Relaxed structures from a DFT study of W at the coincidence interface of Cu(111) with N-terminated WC-type TaN(0001)

They can include metastable forms and reference structures, such as a clean host or a free molecule. Learned potentials proposed many of the starting structures, and made any amorphous part.

A slab (Cu83N36Ta27W), relaxed in r2SCAN with the first 30 atoms held:
147
Lattice="7.5849 4.3791 0 -7.5849 4.3791 0 0 0 35.15" pbc="T T F"
Ta 0.838 1.462 13.418
Ta -1.683 2.925 13.418
Ta 3.374 2.925 13.418
Ta -4.218 4.389 13.418
Ta 0.839 4.39 13.418
Ta 5.895 4.39 13.418
Ta -1.69 5.841 13.418
Ta 3.366 5.841 13.418
Ta 0.846 7.304 13.418
N -3.373 2.926 14.565
N 1.684 2.925 14.565
N -0.845 7.305 14.565
N -0.845 1.466 14.683
N -5.901 4.385 14.675
N -0.845 4.385 14.675
N 4.212 4.385 14.675
N -3.373 5.845 14.683
N 1.684 5.845 14.683
Cu 0.448 0.782 16.236
Cu -0.899 2.927 16.236
Cu 4.157 2.927 16.236
Cu -4.612 5.067 16.236
Cu 0.445 5.067 16.236
Cu 5.502 5.067 16.236
Cu -2.08 5.161 16.236
Cu 2.977 5.161 16.236
Cu 1.629 7.306 16.236
Cu -3.373 2.926 16.441
Cu 1.684 2.925 16.441
Cu -0.845 7.305 16.441
N -0.843 1.464 6.495
N -3.372 2.924 6.496
N 1.685 2.924 6.496
N -5.9 4.383 6.495
N -0.844 4.384 6.495
N 4.213 4.383 6.495
N -3.372 5.843 6.495
N 1.685 5.843 6.495
N -0.843 7.303 6.496
Ta 0.84 1.467 7.539
Ta -1.688 2.927 7.538
Ta 3.369 2.926 7.539
Ta -4.216 4.386 7.539
Ta 0.84 4.387 7.539
Ta 5.897 4.387 7.539
Ta -1.688 5.846 7.539
Ta 3.369 5.846 7.539
Ta 0.841 7.305 7.539
N -0.845 1.467 9.103
N -3.373 2.926 9.103
N 1.683 2.926 9.103
N -5.902 4.386 9.103
N -0.845 4.386 9.103
N 4.212 4.386 9.103
N -3.373 5.845 9.103
N 1.684 5.845 9.103
N -0.845 7.305 9.104
Ta 0.841 1.466 10.509
Ta -1.688 2.926 10.509
Ta 3.369 2.926 10.509
Ta -4.216 4.385 10.509
Ta 0.841 4.385 10.509
Ta 5.898 4.385 10.509
Ta -1.687 5.845 10.509
Ta 3.369 5.845 10.509
Ta 0.841 7.305 10.509
N -0.845 1.466 11.931
N -3.373 2.926 11.925
N 1.684 2.926 11.925
N -5.901 4.385 11.93
N -0.844 4.385 11.931
N 4.212 4.385 11.93
N -3.373 5.845 11.931
N 1.684 5.845 11.931
N -0.845 7.305 11.925
Cu -5.903 4.384 18.296
Cu -0.847 4.383 18.3
Cu 4.209 4.384 18.3
Cu -2.104 2.175 18.368
Cu 0.396 2.199 18.364
Cu 2.952 2.172 18.364
Cu -3.362 4.401 18.363
Cu 1.697 4.401 18.367
Cu 6.753 4.398 18.367
Cu -2.132 6.578 18.364
Cu 0.422 6.554 18.367
Cu 2.924 6.578 18.364
Cu -0.848 1.465 20.436
Cu 1.678 1.457 20.41
Cu -4.644 3.659 20.41
Cu -2.108 3.658 20.41
Cu 0.412 3.659 20.412
Cu 2.952 3.651 20.41
Cu 5.47 3.659 20.414
Cu -3.375 5.845 20.433
Cu -0.851 5.837 20.414
Cu 1.681 5.844 20.436
Cu 4.205 5.836 20.412
Cu 0.427 8.036 20.411
Cu 0.417 0.739 22.487
Cu -3.375 2.922 22.474
Cu -0.854 2.933 22.483
Cu 1.679 2.926 22.474
Cu 4.215 2.928 22.487
Cu -4.639 5.115 22.477
Cu -2.106 5.118 22.488
Cu 0.417 5.114 22.49
Cu 2.948 5.104 22.483
Cu 5.474 5.115 22.49
Cu -0.836 7.31 22.472
Cu 1.685 7.302 22.486
Cu 0.403 2.206 24.543
Cu 2.946 2.2 24.53
Cu -5.906 4.383 24.531
Cu -3.37 4.382 24.53
Cu -2.094 6.584 24.543
Cu 2.948 6.556 24.543
Cu -2.117 2.197 24.559
Cu -0.85 4.391 24.561
Cu 1.68 4.379 24.559
Cu 4.213 4.379 24.561
Cu 6.743 4.388 24.559
Cu 0.423 6.577 24.559
Cu -0.856 1.474 26.625
Cu 1.667 1.474 26.574
Cu -4.639 3.638 26.573
Cu 2.946 3.644 26.626
Cu -2.121 3.661 26.626
Cu 0.406 3.659 26.626
Cu 5.486 3.659 26.626
Cu 1.685 5.832 26.625
Cu 4.207 5.833 26.626
Cu -3.362 5.852 26.573
Cu -0.837 5.853 26.626
Cu 0.428 8.04 26.628
W -4.642 5.114 28.618
Cu 0.391 0.74 28.707
Cu -3.37 2.9 28.705
Cu -0.852 2.927 28.686
Cu 1.663 2.942 28.705
Cu 4.225 2.942 28.706
Cu -2.089 5.119 28.706
Cu 0.415 5.115 28.679
Cu 2.944 5.109 28.686
Cu 5.473 5.113 28.679
Cu -0.845 7.306 28.689
Cu 1.673 7.28 28.707
